Simulation summary

tetragonal C1 Fe1 Ru2 Sc1 [P4/mmm, #123]; r2SCAN; interband ε2 at 3 eV: 23; interband ε2 at 5 eV: 9.3
tetragonal Cu8 Mg1 [I4/mmm, #139]; r2SCAN; interband ε2 at 3 eV: 6.2; interband ε2 at 5 eV: 6.4